Calculated properties

Ca4Mg3Ir2 (space group C2/m); DFT-r2SCAN; principal EFG component V_zz at the Ir site -11.1 ×10²¹ V/m²; Ir-site field-gradient asymmetry parameter 0.94; Ir quadrupolar coupling constant C_Q (absolute value) 220 MHz; highest Ir NQR frequency 125 MHz
HfTi2Pd4Sb4 (space group I-42m); DFT-r2SCAN; largest linear electro-optic coefficient 0.07 pm/V; maximum electro-optic figure of merit n³r 5.59 pm/V; maximum n³r/ε with ε along the applied field 0.24 pm/V
CuNbO3 (space group P21/c), O-site Cl, 4e position (0.25, 0.62, 0.01), grown under conditions most conducive to this defect; r2SCAN with HSE06 band edges (remark: further charges may be stable); formation energy (E_F = E_g/2) 1.65 eV
Ag2HgSiTe4 (space group I-42m); r2SCAN+rVV10; principal EFG component V_zz at the Hg site 12.0 ×10²¹ V/m²; Hg-site field-gradient asymmetry parameter 0.00; Hg quadrupolar coupling constant C_Q (absolute value) 112 MHz; highest Hg NQR frequency 56.0 MHz
YP3O9 (space group Cc); DFT-r2SCAN; √⟨u_a²⟩ of Y at 298 K 0.082 Å; root-mean-square displacement of yttrium atoms along b at 298 K 0.090 Å; Y c-axis RMS displacement at 298 K 0.088 Å; √⟨u_a²⟩ of P at 298 K 0.090 Å; root-mean-square displacement of phosphorus atoms along b at 298 K 0.091 Å; P c-axis RMS displacement at 298 K 0.091 Å
Sr2RuZn6 (space group P-3m1); DFT-r2SCAN; C14 7.3 GPa
Zr4IrAu (space group P4/mmm), Au-197 Moessbauer spectrometry; DFT-r2SCAN; Au quadrupole splitting -2.06 mm/s; principal EFG component V_zz at the Au site -19.4 ×10²¹ V/m²; Au-site field-gradient asymmetry parameter 0.00
V2O3 (vanadium(III) oxide) (space group P21/c); r2SCAN + spin-orbit coupling; MAE per unit volume 0.29 MJ/m³; magnetocrystalline anisotropy energy 0.050 meV per magnetic atom